{"compound": "orthorhombic CuBSe2(0 1 0) surface", "space_group": "Pna2_1", "system": "slab thickness = 3.7 Å", "method": "N12-SX", "theoretical band gap [eV]": 2.08}
{"compound": "CaRhGeSi2", "space_group": "I4mm", "method": "GGA-PBEsol", "formation energy [eV/atom]": -0.66}
{"compound": "K3CuC4N4", "space_group": "R3c", "system": "neutral Li interstitial, 24-atom cell, from the pure elements", "method": "GGA-PBEsol", "formation energy [eV]": 0.85}
{"compound": "SrCa5O6", "space_group": "C2/m", "system": "(010) surface, 15.4 Å film", "method": "r2SCAN meta-GGA", "ionization potential [eV]": 3.80}
{"compound": "rhombohedral La3Mn2Sb3O14", "space_group": "R-3m", "system": "gallium-for-manganese substitution (8-fold site), 1/4 substitution", "method": "r2SCAN meta-GGA", "net spin moment of the cell [μB]": 15.93, "largest spin moment on one atom [μB]": 4.396}
{"compound": "cubic NaCu3V4O12", "space_group": "Im-3", "system": "nickel-for-copper substitution, 1/6 substitution", "method": "HSE06 hybrid DFT", "density of states within about 0.4 eV of the Fermi level [states/eV per atom]": 0.117, "spin polarisation near the Fermi level [%]": 99.98, "net spin moment of the cell [μB]": 3, "largest spin moment on one atom [μB]": 1.699}
{"compound": "monoclinic Mg3GaAlN4", "space_group": "Cc", "system": "neutral vacancy on the gallium sublattice, 36-atom host supercell, chemical potentials taken from the elemental phases", "method": "GGA-PBEsol", "formation energy [eV]": 5.34}
{"compound": "tetragonal Mn2AlZn", "space_group": "P4/mmm", "method": "PET-OMat-S (machine-learned potential)", "volume [Å³/atom]": 13.2}
{"compound": "InVCGe", "space_group": "R3m", "system": "sheet, 3 layers", "method": "rev-vdW-DF2", "density of states within about 0.2 eV of the Fermi level [states/eV per atom]": 0.388}
{"compound": "monoclinic In2Cu2Hf2SeS5", "space_group": "Pm", "method": "HSE06 hybrid DFT", "theoretical band gap [eV]": 1.22}
{"compound": "ScInMnSe3", "space_group": "Cmcm", "method": "GGA-PBEsol", "remark": "not the ground state", "lowest optical phonon at the zone centre (negative if imaginary) [cm⁻¹]": 20.52}
{"compound": "trigonal ZrNb2Si2C5", "space_group": "P3m1", "method": "SCAN", "density of states within about 0.4 eV of the Fermi level [states/eV per atom]": 0.268}
{"compound": "HgZnSe2", "space_group": "Cm", "method": "HSE06 hybrid DFT", "shortest distance between two atoms [Å]": 2.464}
{"compound": "tetragonal YTiGe(1 0 0) surface", "space_group": "I4/mmm", "system": "slab thickness = 8.0 Å", "method": "HSE06 hybrid DFT", "theoretical band gap [eV]": 0.00}
{"compound": "rhombohedral ScRh4Ga3", "space_group": "R-3m", "system": "neutral vacancy on the gallium sublattice (14-fold site), 32-atom host supercell, chemical potentials taken from the elemental phases", "method": "PET-MAD-S 1.6 (machine-learned potential)", "formation energy [eV]": 2.14}
{"compound": "tetragonal ordered CuS0.5Te0.5", "space_group": "P4mm", "system": "freestanding sheet, 1-layer", "method": "rev-vdW-DF2", "formation energy [eV/atom]": -0.02}
{"compound": "orthorhombic Sr2CaZn3Sn4", "space_group": "C222", "system": "lanthanum-for-strontium substitution, 1/6 substitution", "method": "PET-OMat-S (machine-learned potential)", "substitution energy [eV]": -0.17}
{"compound": "Co3Cu", "space_group": "R-3m", "system": "(11-20) surface, 4.9 Å film", "method": "GGA-PBEsol", "density of states within about 0.2 eV of the Fermi level [states/eV per atom]": 0.977, "largest spin moment on one atom [μB]": 1.846}
{"compound": "tetragonal La4AgAl", "space_group": "P4/mmm", "method": "GGA-PBEsol", "volume [Å³/atom]": 28.3}
{"compound": "cubic Ir3Si7", "space_group": "Im-3m", "system": "neutral vacancy on the silicon sublattice (next to 4 Ir), calculated in a cell of 40 atoms", "method": "r2SCAN meta-GGA", "mean outward shift of the defect site's first shell of neighbours [Å]": 0.075, "largest shift of a host atom [Å]": 0.151}
{"compound": "rhombohedral MgCo4Ga3", "space_group": "R-3m", "system": "silicon-for-gallium substitution (8-fold site), 1/12 substitution", "method": "GGA-PBEsol", "density of states within about 0.4 eV of the Fermi level [states/eV per atom]": 0.490}
{"compound": "Ti2AgAl3", "space_group": "P3m1", "system": "Mn substituting for Ti (site 2 of 2), 1 in 8", "method": "r2SCAN meta-GGA", "substitution energy [eV]": 0.08}
{"compound": "rhombohedral CuGeAsS", "space_group": "R3m", "system": "gallium-for-germanium substitution, 1/13 substitution", "method": "r2SCAN-L", "density of states within about 0.4 eV of the Fermi level [states/eV per atom]": 0.160}
{"compound": "orthorhombic MnCo3Ru2", "space_group": "Amm2", "method": "GGA-PBEsol", "density [g/cm³]": 10.75, "mean distance to the nearest neighbour [Å]": 2.457, "lattice constant a [Å]": 3.992, "lattice constant b [Å]": 2.547, "lattice constant c [Å]": 13.18, "mean distance from Ru to its 12 nearest neighbours [Å]": 2.521}